Computed values

ωB97X-D3(BJ) predicts that the saddle point for the gas-phase WBr5 + N2H4 → W(NH2NH)Br4 + HBr protonolysis reaction (on the doublet potential energy surface) has a d(H–Br) of the forming bond of 1.62 Å and a Mayer's bond order for the nascent hydrogen-bromine bond of 0.62.
ωB97X-D3(BJ) gives the saddle point for the gas-phase TaBr4I + HI → TaBr3I2 + HBr protonolysis reaction (reaction path with 2S+1 = 1) a d(H–Br) of the forming bond of 1.73 Å and a Mayer's bond order for the nascent hydrogen-bromine bond of 0.39.